Computed values

Calculations on the Y2CSe(10-11) surface in R-3m (half a plane of Se termination above Y) with DFT (r2SCAN) yield an outward displacement of the outermost Se atoms relative to the slab centre of 0.22 angstrom.
Calculations on the (001) surface of CaBi2RhO6 in P21/c (ending in BiO over BiO and, on the other side, ending in O over O and CaRh) with DFT (r2SCAN) yield a mean surface energy γ of 0.77 J m-2 and an average tensile surface stress (τ_11 + τ_22)/2 of 0.6 N/m.